Simulation summary

At the QSGW with the vertex level, monoclinic trisodium antimonate [No. 13] shows a quasiparticle band gap from QSGW including vertex corrections of 6.21 eV and a lowest direct QP bandgap (QSGW incl. vertex correction) of 6.21 eV.